{"formula": "GdCuO3", "sg": "R-3c", "xc": "DFT (r2SCAN)", "mean Bader basin volume (Gd) [Å³]": 14.0, "mean Bader basin volume (Cu) [Å³]": 7.1, "mean Bader basin volume (O) [Å³]": 11.0}
{"formula": "CaMnAl9", "sg": "P63/mmc", "xc": "DFT (r2SCAN)", "mean Bader basin volume (Ca) [Å³]": 15.1, "mean Bader basin volume (Mn) [Å³]": 30.9, "mean Bader basin volume (Al) [Å³]": 16.7}
{"formula": "Ba8SrPt4", "sg": "C2/m", "xc": "DFT (r2SCAN)", "mean Bader basin volume (Ba) [Å³]": 39.5, "mean Bader basin volume (Sr) [Å³]": 98.2, "mean Bader basin volume (Pt) [Å³]": 45.6}
{"formula": "La2Fe2Ge2C", "sg": "C2/m", "xc": "DFT (r2SCAN)", "mean Bader basin volume (La) [Å³]": 21.9, "mean Bader basin volume (Fe) [Å³]": 13.8, "mean Bader basin volume (Ge) [Å³]": 23.9, "mean Bader basin volume (C) [Å³]": 14.2}
{"formula": "AgZn2In2", "sg": "C2/c", "xc": "DFT (r2SCAN)", "mean Bader basin volume (Ag) [Å³]": 20.1, "mean Bader basin volume (Zn) [Å³]": 17.4, "mean Bader basin volume (In) [Å³]": 23.1}
{"formula": "ScZn2In", "sg": "Amm2", "xc": "DFT (r2SCAN)", "mean Bader basin volume (Sc) [Å³]": 12.2, "mean Bader basin volume (Zn) [Å³]": 18.6, "mean Bader basin volume (In) [Å³]": 24.2}
{"formula": "Cu2CoGeSe4", "sg": "Pmn21", "xc": "DFT (r2SCAN)", "mean Bader basin volume (Cu) [Å³]": 15.0, "mean Bader basin volume (Co) [Å³]": 14.4, "mean Bader basin volume (Ge) [Å³]": 16.4, "mean Bader basin volume (Se) [Å³]": 27.5}
{"formula": "Nb6ZnSn", "sg": "Cmmm", "xc": "DFT (r2SCAN)", "mean Bader basin volume (Nb) [Å³]": 17.3, "mean Bader basin volume (Zn) [Å³]": 16.3, "mean Bader basin volume (Sn) [Å³]": 22.4}
{"formula": "C11H14N2O4", "sg": "P21", "xc": "r2SCAN+rVV10", "mean Bader basin volume (C) [Å³]": 9.2, "mean Bader basin volume (H) [Å³]": 4.9, "mean Bader basin volume (O) [Å³]": 17.0, "mean Bader basin volume (N) [Å³]": 13.0}
{"formula": "Eu3Pd4P4", "sg": "Pmmm", "xc": "DFT (r2SCAN)", "mean Bader basin volume (Eu) [Å³]": 18.4, "mean Bader basin volume (Pd) [Å³]": 19.2, "mean Bader basin volume (P) [Å³]": 19.2}
{"formula": "CaAlGe", "sg": "P63/mmc", "xc": "DFT (r2SCAN)", "mean Bader basin volume (Ca) [Å³]": 14.6, "mean Bader basin volume (Al) [Å³]": 14.6, "mean Bader basin volume (Ge) [Å³]": 38.2}
{"formula": "Mo6O11", "sg": "P-1", "xc": "r2SCAN+U", "mean Bader basin volume (Mo) [Å³]": 11.3, "mean Bader basin volume (O) [Å³]": 12.1}
{"formula": "La3Ni4Sn2", "sg": "C2/m", "xc": "DFT (r2SCAN)", "mean Bader basin volume (La) [Å³]": 23.4, "mean Bader basin volume (Ni) [Å³]": 17.5, "mean Bader basin volume (Sn) [Å³]": 26.6}
{"formula": "Y2IrPtIn4", "sg": "Amm2", "xc": "DFT (r2SCAN)", "mean Bader basin volume (Y) [Å³]": 16.5, "mean Bader basin volume (Ir) [Å³]": 26.8, "mean Bader basin volume (Pt) [Å³]": 26.6, "mean Bader basin volume (In) [Å³]": 22.3}
{"formula": "Zr2Ti4Zn3C3", "sg": "C2/c", "xc": "DFT (r2SCAN)", "mean Bader basin volume (Zr) [Å³]": 15.1, "mean Bader basin volume (Ti) [Å³]": 9.8, "mean Bader basin volume (Zn) [Å³]": 20.7, "mean Bader basin volume (C) [Å³]": 13.2}
{"formula": "Rb2K2BeP2", "sg": "R-3m", "xc": "r2SCAN+rVV10", "mean Bader basin volume (Rb) [Å³]": 32.1, "mean Bader basin volume (K) [Å³]": 24.9, "mean Bader basin volume (Be) [Å³]": 4.2, "mean Bader basin volume (P) [Å³]": 54.8}
{"formula": "CaYIr", "sg": "F-43m", "xc": "DFT (r2SCAN)", "mean Bader basin volume (Ca) [Å³]": 14.7, "mean Bader basin volume (Y) [Å³]": 19.3, "mean Bader basin volume (Ir) [Å³]": 44.1}
{"formula": "Zr2Ti3Co2", "sg": "C2/m", "xc": "DFT (r2SCAN)", "mean Bader basin volume (Zr) [Å³]": 17.3, "mean Bader basin volume (Ti) [Å³]": 13.5, "mean Bader basin volume (Co) [Å³]": 20.8}
{"formula": "MgPt2Ge", "sg": "Cmcm", "xc": "DFT (r2SCAN)", "mean Bader basin volume (Mg) [Å³]": 5.5, "mean Bader basin volume (Pt) [Å³]": 22.6, "mean Bader basin volume (Ge) [Å³]": 13.8}
{"formula": "VTe2", "sg": "R-3m", "xc": "r2SCAN+rVV10", "mean Bader basin volume (V) [Å³]": 11.6, "mean Bader basin volume (Te) [Å³]": 33.3}
{"formula": "Sr2Ir3CuAs4", "sg": "P-4m2", "xc": "DFT (r2SCAN)", "mean Bader basin volume (Sr) [Å³]": 17.2, "mean Bader basin volume (Ir) [Å³]": 22.1, "mean Bader basin volume (Cu) [Å³]": 14.3, "mean Bader basin volume (As) [Å³]": 18.6}
{"formula": "Y3Ni2Cu9", "sg": "Immm", "xc": "DFT (r2SCAN)", "mean Bader basin volume (Y) [Å³]": 14.8, "mean Bader basin volume (Ni) [Å³]": 14.4, "mean Bader basin volume (Cu) [Å³]": 15.4}
{"formula": "Rb3U2NpO9", "sg": "P-3m1", "xc": "r2SCAN+U", "mean Bader basin volume (Rb) [Å³]": 22.1, "mean Bader basin volume (U) [Å³]": 15.3, "mean Bader basin volume (Np) [Å³]": 15.1, "mean Bader basin volume (O) [Å³]": 14.6}
{"formula": "La6In2ON", "sg": "Fm-3m", "xc": "r2SCAN+rVV10", "mean Bader basin volume (La) [Å³]": 25.3, "mean Bader basin volume (In) [Å³]": 42.3, "mean Bader basin volume (O) [Å³]": 12.9, "mean Bader basin volume (N) [Å³]": 14.3}
{"formula": "Ca2ZnO3", "sg": "Cmc21", "xc": "DFT (r2SCAN)", "mean Bader basin volume (Ca) [Å³]": 12.7, "mean Bader basin volume (Zn) [Å³]": 11.3, "mean Bader basin volume (O) [Å³]": 17.1}
{"formula": "La8In2Bi", "sg": "C2/m", "xc": "DFT (r2SCAN)", "mean Bader basin volume (La) [Å³]": 30.9, "mean Bader basin volume (In) [Å³]": 37.5, "mean Bader basin volume (Bi) [Å³]": 45.2}
{"formula": "VO(SO4)·5H2O", "sg": "Pmn21", "xc": "r2SCAN+U+rVV10", "mean Bader basin volume (V) [Å³]": 7.5, "mean Bader basin volume (H) [Å³]": 1.6, "mean Bader basin volume (S) [Å³]": 3.6, "mean Bader basin volume (O) [Å³]": 16.7}
{"formula": "Ti4GeN2", "sg": "Cmcm", "xc": "DFT (r2SCAN)", "mean Bader basin volume (Ti) [Å³]": 10.0, "mean Bader basin volume (Ge) [Å³]": 22.4, "mean Bader basin volume (N) [Å³]": 11.9}
{"formula": "DyPd2Ga", "sg": "Pnma", "xc": "DFT (r2SCAN)", "mean Bader basin volume (Dy) [Å³]": 16.4, "mean Bader basin volume (Pd) [Å³]": 20.8, "mean Bader basin volume (Ga) [Å³]": 14.3}
{"formula": "Co6Ga5Ge", "sg": "Cmmm", "xc": "DFT (r2SCAN)", "mean Bader basin volume (Co) [Å³]": 11.7, "mean Bader basin volume (Ga) [Å³]": 11.4, "mean Bader basin volume (Ge) [Å³]": 12.8}
{"formula": "Ca2Pd4Ga3Ge", "sg": "P-4m2", "xc": "DFT (r2SCAN)", "mean Bader basin volume (Ca) [Å³]": 14.0, "mean Bader basin volume (Pd) [Å³]": 22.7, "mean Bader basin volume (Ga) [Å³]": 16.7, "mean Bader basin volume (Ge) [Å³]": 18.9}
{"formula": "Rh2IrPt9", "sg": "P4/mmm", "xc": "DFT (r2SCAN)", "mean Bader basin volume (Rh) [Å³]": 13.4, "mean Bader basin volume (Ir) [Å³]": 14.9, "mean Bader basin volume (Pt) [Å³]": 15.3}